When Pt2AgCu3 [Pm] is calculated with PBEsol, the atomic volume is 13.6 Å³/atom.